DFT results

Within r2SCAN-D4//rev-vdW-DF2, gaseous GaC4Cl2H10N in the saturated vapor over solid Ga2(NHtBu)2Cl4 (molecular crystal, space group P21/c, Z = 2 in the primitive cell) (remark: the same calculation in rev-vdW-DF2 missed its lab check on differences between like compounds; melting and decomposition are ignored; this method overstates metal-organics' vapor pressures, on average over tenfold; a very soft mode may overstate the entropy and pressure) is found to have a mole fraction (at the temperature where the vapor pressure is 1 Torr) of 1.7e-09.

Within rev-vdW-DF2, gaseous Zn2(C9H18NO)2(Et)2 in the saturated vapor over solid Zn2(C9H18NO)2(Et)2 (C9H18NO has SMILES CC1(C)CCCC(C)(C)N1[O-]) (molecular crystal in P-1, 1 formula unit in the primitive cell, disorder replaced by one ordered configuration) (remark: this method missed its lab check on differences between like compounds; melting and decomposition are ignored; this method overstates metal-organics' vapor pressures, on average over tenfold; this functional's sublimation energies depend on the pseudopotentials) is found to have a mole fraction (at the temperature where the vapor pressure is 1 Torr) of 0.38.